First-principles data

## Heusler TiCu2Al, Sb_Al, 1 in every 8 substituted
r²SCAN results
density of states N(E) averaged over approximately EF ± 0.4 eV: 0.443 states/eV per atom

## Sr6In2NF (#225), Sn_In, 1 in every 8 substituted
HSE06 results
remark: doubtful
density of states N(E) averaged over approximately EF ± 0.4 eV: 0.481 states/eV per atom

## La14YAl (#123)
HSE12s results
density of states N(E) averaged over approximately EF ± 0.4 eV: 1.242 states/eV per atom

## Ca2Mg5As3N2 (#139), neutral V_Mg (site 2 of 2), supercell of 24 atoms
SG4 results
density of states N(E) averaged over approximately EF ± 0.4 eV: 0.645 states/eV per atom

## α-Co2Si, Fe_Si, 1 in every 8 substituted
HISS results
density of states N(E) averaged over approximately EF ± 0.4 eV: 0.168 states/eV per atom
spin polarization near EF: 17.89 %
total magnetic moment per cell: 25.1 μB
highest spin magnetic moment among all atomic sites: 3.320 μB

## AgAl5 (#156), Ge_Al (site 6 of 10), 1 in every 40 substituted
GGA-PBEsol results
density of states N(E) averaged over approximately EF ± 0.4 eV: 0.380 states/eV per atom

## IrCo2Ga (#216), Zn_Co (next to 4 Co and 4 Ir), 1 in every 16 substituted
optPBE-vdW results
density of states N(E) averaged over approximately EF ± 0.4 eV: 0.998 states/eV per atom
spin polarization near EF: -55.10 %
total magnetic moment per cell: 22.22 μB
highest spin magnetic moment among all atomic sites: 1.635 μB

## Ru3Rh (P-6m2)
LDA results
density of states N(E) averaged over approximately EF ± 0.4 eV: 0.944 states/eV per atom

## Mo4WAl (#12)
r²SCAN results
density of states N(E) averaged over approximately EF ± 0.4 eV: 0.543 states/eV per atom

## Sr3MgN (#166)
r²SCAN+D4 results
density of states N(E) averaged over approximately EF ± 0.4 eV: 0.740 states/eV per atom

## AgAl6 (#166), Pb_Ag, 1 in every 4 substituted
LDA results
density of states N(E) averaged over approximately EF ± 0.4 eV: 0.363 states/eV per atom

## BaSrTiNbO6 (#216), Sc_Sr, 1 in every 4 substituted
GGA-PBEsol results
remark: doubtful: the k-mesh, or the interpolation on it, may be too coarse
density of states N(E) averaged over approximately EF ± 0.4 eV: 0.263 states/eV per atom

## AuInSn (#186), neutral V_In, supercell of 24 atoms
TM results
density of states N(E) averaged over approximately EF ± 0.4 eV: 0.417 states/eV per atom

## Ba2MgAu4Zn3 (#115)
GGA-PBEsol results
density of states N(E) averaged over approximately EF ± 0.4 eV: 0.511 states/eV per atom

## ScHfN2 (#194), neutral V_N, supercell of 32 atoms
r²SCAN results
density of states N(E) averaged over approximately EF ± 0.4 eV: 0.282 states/eV per atom

## VSnS2Se2 (#6), P_Se (site 1 of 4), 12.5% P substitution
HSE06+D3(BJ) results
remark: doubtful: the cell isn't fully relaxed
density of states N(E) averaged over approximately EF ± 0.4 eV: 0.290 states/eV per atom
spin polarization near EF: 26.07 %
total magnetic moment per cell: 4.383 μB
highest spin magnetic moment among all atomic sites: 1.756 μB

## CoNi5Al9 (#146)
optB88-vdW results
density of states N(E) averaged over approximately EF ± 0.4 eV: 0.338 states/eV per atom

## VGe2 (I4/mmm), neutral O interstitial, 27-atom cell
r²SCAN+D3(BJ) results
density of states N(E) averaged over approximately EF ± 0.4 eV: 0.438 states/eV per atom

## Sr5Ag2Zn (Fmmm)
optB88-vdW results
density of states N(E) averaged over approximately EF ± 0.4 eV: 0.811 states/eV per atom

## Ca2Ir2GeSi (P4mm), neutral Ge vacancy, 24-atom cell
HSE12s results
density of states N(E) averaged over approximately EF ± 0.4 eV: 0.401 states/eV per atom

## V3Ir (Fm-3m)
r²SCAN results
density of states N(E) averaged over approximately EF ± 0.4 eV: 0.719 states/eV per atom

## LaNi4B (#162)
GGA-PBEsol results
density of states N(E) averaged over approximately EF ± 0.4 eV: 0.564 states/eV per atom

## Ti6ZnBi (Pm-3), neutral Zn-on-Bi antisite, 32-atom cell
optPBE-vdW results
density of states N(E) averaged over approximately EF ± 0.4 eV: 1.418 states/eV per atom

## TaSnPt2Se8 (#6), neutral Ta_i, supercell of 24 atoms
HSE03 results
density of states N(E) averaged over approximately EF ± 0.4 eV: 0.246 states/eV per atom